Calculated properties

| Crystal | Symmetry | Case | Functional | Remark | Result |
|---|---|---|---|---|---|
| Ga-Zn-O in the amorphous phase (Ga:Zn at. ratio 1:1) | - | Ga atom (neighbours O at 1.82, 1.86 and 1.95 Å; H at 1.59 Å; nearest metal Zn at 2.95 Å; 1.59 Å from the defect) at an O vacancy holding one H (charge -1; as H on metal; the missing O was bonded to 2 Ga and 1 Zn; nearest metals Ga at 1.9 Å, Zn at 2.1 Å, Ga at 2.6 Å, Zn at 3.0 Å and Zn at 3.1 Å) | HSE06 ΔSCF on r²SCAN geometries | not checked against measurements; a learned potential made the glass; metals trap two of the electrons; without the cell's charged background, about 0.2 eV higher per unit of positive charge | ΔE_B(Ga 2p) with respect to the pristine-film Ga average -0.17 eV |
| otherwise hydrogen-terminated Si(001) 2x1 surface | - | reaction SiH2Br2(g) → SiH2Br* + Br* (dissociative adsorption) at neighbouring atoms of two dimers in one row (bare Si and bare Si), 2.36 nm² cell | RPBE//r²SCAN+rVV10 | r2SCAN+rVV10 missed its lab check on barriers; a barrierless path may exist | activation energy from the adsorbed state 0.02 eV; ΔE‡ measured from the infinitely separated reactants 0.13 eV; barrier for the reverse reaction 2.10 eV; effective energy barrier (largest climb from any state to any later state on the path) 0.13 eV |
| cubic yttrium oxide | #206 | Mnᵢ center | r²SCAN with HSE06 band edges | a lower state may be missing; less sure for a partly filled d or f shell; an unsure finite-size correction; the host's gap may be too narrow | (+4/+3) charge transition level above the VBM 1.40 eV; (+4/+3) charge transition level below the CBM 4.26 eV; (+3/+2) charge transition level above the VBM 1.91 eV; (+3/+2) charge transition level below the CBM 3.74 eV |
| N_ad on the Al/Ru-terminated (110) facet of RuAl | - | - | optB88-vdW//rev-vdW-DF2 | the same calculation in rev-vdW-DF2 missed its lab check | formation energy w.r.t. NH₃(g) + H₂(g) -0.09 eV |
| reaction Pt(CH3)2(cod)* → Pt(CH2)(CH3)(cod)* + H* on Pt(111) | - | cod: 1,5-cyclooctadiene | r²SCAN+rVV10//rev-vdW-DF2 | this method puts whole depositions too far uphill; an adsorbate's ring lies on the surface, and has nearly left its metal | reaction energy for separately adsorbed reactants and products -0.36 eV |
| amorphous In-Ga oxide (In:Ga = 3:1) | - | Ga atom (bonded to 6 O; 2.41 Å from the defect) at interstitial H (charge -1; as a hydroxyl; nearest metals Ga at 2.4 Å, In at 2.6 Å, In at 2.7 Å, In at 2.8 Å and In at 2.9 Å) | DFT (r2SCAN) | not checked against measurements; a learned potential made the glass; metals trap two of the electrons, and in HSE06 such forms are almost never as stable as charge +1; includes a lasting rearrangement of the glass; without the cell's charged background, about 0.2 eV higher per unit of positive charge; with the core hole its sign may differ | Ga 1s BE shift (initial state only) vs. mean Ga BE of the defect-free film -0.20 eV; initial-state Ga 1s core-level binding energy shift relative to the same atom in the defect-free structure 0.32 eV |
| Mo₃Si (trimolybdenum silicide) | #223 | copper diffusion by exchange with a vacancy, on Mo's site, paired with a vacancy of Mo | DFT (r2SCAN) | - | Bader charge of Cu in the lowest-energy configuration -0.02 e; magnetic moment of Cu in the lowest-energy state 0 μ_B; relaxation volume Ω_rel of the lowest-energy state -7.5 Å^3; nearest copper-silicon separation in the lowest-energy state 2.52 angstrom; nearest copper-molybdenum separation in the lowest-energy state 2.76 angstrom |
| antipolar orthorhombic (Pbca) HfO2 with Sc on 6.25% of the cation sites and compensating vacancies on 1.56% of the O sites | - | clamped to the polar phase's (111) plane at +1% biaxial strain, in its own lowest orientation, one quasi-random Hf30Sc2O63 cell | DFT (r2SCAN) | not checked against measurements | pseudocubic short-axis length 5.040 angstrom; length of the middle pseudocubic axis 5.087 angstrom; longest pseudocubic lattice parameter 5.260 angstrom |
| MoOCl3 adsorbed on Mo(110) precovered with 10.7 NH per nm² | - | 1.12 nm² cell | optB88-vdW//rev-vdW-DF2 | the same calculation in rev-vdW-DF2 missed its lab check on clean surfaces; the layer rearranges into a higher form than its reference, and a lower one may exist; it may split as it lands; an adsorbed state may be short-lived | ΔE_ads relative to the clean surface (positive = weaker adsorption) 2.45 eV |
| O vacancy near the interface of SiO₂ on the polar faces of Al₀.₂₅Ga₀.₇₅N | - | 1.1 Å into the amorphous SiO2 from interface 2, the N face, (000-1), of Al0.25Ga0.75N against SiO2, total charge 0, reaction: Si-Si + a free H atom → Si• + H-Si, or a bridge of H | RPBE | one path at one site in one model; not checked against measurements | activation energy of the forward reaction 0.17 eV; reverse energy barrier 1.37 eV; energy difference between final and initial states, E_f − E_i -1.20 eV |
| rhenium cluster (n = 5) on a monolayer MoTe₂ support | - | lowest form found, unreacted with the surface | DFT (PBEsol) | the same calculation in r2SCAN+rVV10 missed its lab check; rests on an intact structure that is metastable against reacting with the surface | excess energy per atom relative to the bulk metal 3.49 eV; E_bind per atom, free-atom reference (positive = stable) 5.30 eV; ΔE of fission into supported clusters of size 3 and 2 5.87 eV |
| cubic BAs | - | Cu dopant on a B site, in its lowest form at each charge | DFT (r2SCAN) | the spin is unsure; not checked against measurements | lowest principal elastic dipole moment at charge 0 (positive sign: defect expands the lattice) 6.7 eV; intermediate eigenvalue of the elastic dipole tensor in charge state 0 (positive for lattice expansion) 7.2 eV; largest eigenvalue of the defect force-dipole tensor at charge 0 (positive when the defect expands the lattice) 15.7 eV |